DFT results

[r2SCAN+U] jacobsite (Mn ferrite), neutral O-site vacancy: vacancy-induced Δμ_tot = -2 μ_B
[DFT-r2SCAN] Mg6S5Se in C2/m, neutral Mg-site vacancy: vacancy-induced Δμ_tot = 0.00 μ_B
[DFT-r2SCAN] cubic double perovskite strontium aluminum tantalate, neutral Al-site vacancy: vacancy-induced Δμ_tot = 1 μ_B
[r2SCAN+rVV10] In2Se4Te in I4/m, neutral Te-site vacancy: vacancy-induced Δμ_tot = 1.93 μ_B
[DFT-r2SCAN] CaGa2Pt4 in I4/mmm, neutral Ga-site vacancy: vacancy-induced Δμ_tot = 0.00 μ_B
[r2SCAN+U] Ca2CrTaO6 in P21/c, neutral O vacancy: vacancy-induced Δμ_tot = 0.00 μ_B
[DFT-r2SCAN] Dy3Ir3Ga8 in Immm, neutral Ga vacancy (remark: 4f moments left out): vacancy-induced Δμ_tot = 0.00 μ_B
[DFT-r2SCAN] O12Ru2Y5 in C2/m, neutral O-site vacancy: vacancy-induced Δμ_tot = 0.00 μ_B
[DFT-r2SCAN] BaCuFeO5Y in P4mm, neutral O-site vacancy: vacancy-induced Δμ_tot = 0.00 μ_B
[r2SCAN+rVV10] Ag2HgS4Sn in Pmn21, neutral Ag-site vacancy: vacancy-induced Δμ_tot = 0.00 μ_B
[r2SCAN+U] IrVO5 in Pnma, neutral V vacancy: vacancy-induced Δμ_tot = 1.88 μ_B
[r2SCAN+U] MgVSi2O6 in C2/c, neutral Si vacancy: vacancy-induced Δμ_tot = 2 μ_B
[DFT-r2SCAN] Fe5Ni4 in I4/mmm, neutral Ni-site vacancy: vacancy-induced Δμ_tot = -0.25 μ_B
[r2SCAN+rVV10] AgTeTl in I4/m, neutral Ag-site vacancy: vacancy-induced Δμ_tot = 0.00 μ_B
[DFT-r2SCAN] O6PbSrTi2 in Amm2, neutral O-site vacancy: vacancy-induced Δμ_tot = 0.00 μ_B
[r2SCAN+rVV10] Ag2Al2S3Se in C2, neutral Ag-site vacancy: vacancy-induced Δμ_tot = 0.00 μ_B
[r2SCAN+U] AsBiCoO5 in P-1, neutral O-site vacancy: vacancy-induced Δμ_tot = 0.00 μ_B
[DFT-r2SCAN] Ag2CaLi2 in P4/mmm, neutral Ca-site vacancy: vacancy-induced Δμ_tot = 0.00 μ_B
[DFT-r2SCAN] IrNi3Zr4 in Pmm2, neutral Ni-site vacancy: vacancy-induced Δμ_tot = 0.00 μ_B
[DFT-r2SCAN] Au4Cu3In in I4/mmm, neutral Cu-site vacancy: vacancy-induced Δμ_tot = 0.00 μ_B
[r2SCAN+rVV10] BeHg3Se4 in I-42m, neutral Hg-site vacancy: vacancy-induced Δμ_tot = 0.00 μ_B
[DFT-r2SCAN] Zr5CN4 in R-3m, neutral N vacancy: vacancy-induced Δμ_tot = 0.00 μ_B
[r2SCAN+rVV10] KAgZrS3 in P21/m, neutral S vacancy: vacancy-induced Δμ_tot = 0.00 μ_B
[DFT (LDA)] Sc3Ag4Al4 in Immm, neutral Al vacancy: vacancy-induced Δμ_tot = 0.00 μ_B
[DFT-r2SCAN] Ag2Mg3 in R-3m, neutral Mg-site vacancy: vacancy-induced Δμ_tot = 0.00 μ_B
[DFT-r2SCAN] InNb3O9 in P21, neutral O-site vacancy: vacancy-induced Δμ_tot = 0.00 μ_B
[DFT-r2SCAN] Cu2ZnSiTe3S in Cm, neutral S vacancy: vacancy-induced Δμ_tot = 0.00 μ_B
[DFT-r2SCAN] FeN2Sr2 in P-1, neutral N-site vacancy: vacancy-induced Δμ_tot = 1 μ_B
[r2SCAN+rVV10] Al4CdSSb4 in R3m, neutral S-site vacancy: vacancy-induced Δμ_tot = 0.00 μ_B
[DFT-r2SCAN] O8SnTi3 in P2, neutral Ti-site vacancy: vacancy-induced Δμ_tot = 2 μ_B
[DFT-r2SCAN] CuPt3Tb4 in Pm, neutral Cu-site vacancy (remark: 4f moments left out): vacancy-induced Δμ_tot = 0.00 μ_B
[r2SCAN+rVV10] In5P3S3 in Pmm2, neutral S-site vacancy: vacancy-induced Δμ_tot = 0.00 μ_B